DFT results

According to HSE06@PBE, PbGePBr (space group Pmn2$_1$, #31) (-2% biaxial strain parallel to (010)) has a calculated smallest direct gap of 1.487 eV.

At the PBE+D3(BJ) level, In3GaTeSe3 (space group Cm) shows a calculated smallest direct gap of 0.311 eV.

According to HSE06@PBE, InGaAl2Sb4 (space group P-4m2) has a calculated smallest direct gap of 0.920 eV.

At the DFT-r2SCAN level, SnGe$_2$Te$_3$ (space group P3m1, #156) shows a calculated smallest direct gap of 0.768 eV.